First-principles data

With RPBE + Boltzmann transport, we obtain for theta-CuGa2 (remark: the same calculation in r2SCAN missed its lab check) a ρph along the a axis at 673 K of 19.9 μΩ·cm, a phonon-limited electrical resistivity along c at 673 K of 23.7 μΩ·cm and a direction-averaged phonon-limited resistivity at 673 K of 21.0 μΩ·cm.